{"compound": "Ac2Hg2Sn3", "space_group": "C2/m, monoclinic", "method": "DFT (r2SCAN)", "net magnetization [μB/atom]": 0.00}